DFT results

- amorphous ternary oxide containing gallium and zinc in a mole ratio of 1 to 5, Zn atom (bonded to 4 O at 1.97 to 2.09 Å), defect-free, quenched sample 4: LAK on r2SCAN geometries (remark: such values missed their lab check; a learned potential made the glass; the sign means little, as η is near 1) ⁶⁷Zn quadrupole coupling constant (C_Q) -17.7 MHz
- amorphous ternary oxide containing indium and zinc in a mole ratio of 1 to 2, Zn atom (bonded to 4 O at 1.93 to 2.13 Å), defect-free, quenched sample 6: r2SCAN with semicore states (remark: such values missed their lab check; a learned potential made the glass) ⁶⁷Zn quadrupole coupling constant (C_Q) 19.8 MHz
- amorphous ternary oxide containing indium and zinc in a mole ratio of 1 to 5, Zn atom (bonded to 4 O; to 5 O without the defect; 2.34 Å from the defect) at an O vacancy holding one H (charge +1; as H on metal; the missing O was bonded to 2 In and 2 Zn; nearest metals Zn at 2.0 Å, In at 2.2 Å, Zn at 2.3 Å, In at 2.4 Å and In at 2.8 Å): r2SCAN (remark: such values missed their lab check; a learned potential made the glass) ⁶⁷Zn quadrupole coupling constant (C_Q) 15.9 MHz, electric field gradient asymmetry parameter 0.27
- amorphous In-Zn oxide (In:Zn = 1:3), Zn atom (bonded to 4 O at 1.98 to 2.03 Å), defect-free, quenched sample 7: r2SCAN with semicore states (remark: such values missed their lab check; a learned potential made the glass; the sign means little, as η is near 1) ⁶⁷Zn quadrupole coupling constant (C_Q) 11.3 MHz